Calculated properties

Calculations on ZnSiCS in P3m1 (on the lattice of CdSiCS) with PBEsol yield an electron band mass of 0.16 mₑ.

Calculations on Y2Al3B3N8 in Pm with r2SCAN (remark: doubtful) yield an electron band mass of 0.45 mₑ.

With LAK, we obtain for Pb3SnTi2O9 in Cmmm (under 4.5 GPa) (remark: doubtful) an electron band mass of 3.77 mₑ.

With PBEsol, we obtain for Pb2P2S7 in C2 (remark: doubtful) an electron band mass of 1.31 mₑ.